Calculated properties

We ran PBEsol on the (001) surface of Li2O (space group P42/mnm) (9.2 Å film) and found that its γ_surf is 1.22 J/m^2.